t-HfO₂:Ca (P42/nmc) with 3.12% Ca on the cation sublattice and 1.56% charge-compensating V_O on the O sublattice, clamped to the polar phase's (001) plane at -3% biaxial strain, in its own lowest orientation, one quasi-random Hf31CaO63 cell by r2SCAN+rVV10 -> average Bader charge of Ca 1.57 e, average Bader charge of Hf 2.73 e, average Bader charge of O -1.37 e
Ca,Mo:HfO₂, orthorhombic Pbcn, 6.25% Ca + 6.25% Mo on cation sites, stress-free, one quasi-random Hf28Ca2Mo2O64 cell by r2SCAN+rVV10 -> average Bader charge of Ca 1.59 e, average Bader charge of Hf 2.73 e, average Bader charge of Mo 2.89 e, average Bader charge of O -1.33 e
polar Pca2₁ phase of ZrO₂ with 3.12 cat.% Ca and compensating vacancies on 1.56% of O sites, clamped to the polar phase's (001) plane at +2% biaxial strain, in its own lowest orientation, one quasi-random Zr31CaO63 cell by r2SCAN+rVV10 -> average Bader charge of Ca 1.58 e, average Bader charge of Zr 2.69 e, average Bader charge of O -1.35 e
Ca-doped monoclinic HfO₂ (P21/c) with Ca on 6.25% of cation sites and charge-compensating vacancies on 3.12% of O sites, clamped to the polar phase's (111) plane at +2% biaxial strain, in its own lowest orientation, one quasi-random Hf30Ca2O62 cell by r2SCAN+rVV10 -> average Bader charge of Ca 1.57 e, average Bader charge of Hf 2.71 e, average Bader charge of O -1.36 e
monoclinic (P21/c) HfO2 with Ca on 6.25% of the cation sites and compensating vacancies on 3.12% of the O sites, stress-free, one quasi-random Hf30Ca2O62 cell by r2SCAN+rVV10 -> average Bader charge of Ca 1.57 e, average Bader charge of Hf 2.71 e, average Bader charge of O -1.36 e
t-Hf₀.₅Zr₀.₅O₂:Ca (P42/nmc) with 3.12% Ca on the cation sublattice and 1.56% charge-compensating V_O on the O sublattice, clamped to the polar phase's (001) plane at -3% biaxial strain, in its own lowest orientation, one quasi-random Zr16Hf15CaO63 cell by r2SCAN+rVV10 -> average Bader charge of Ca 1.57 e, average Bader charge of Hf 2.73 e, average Bader charge of Zr 2.69 e, average Bader charge of O -1.36 e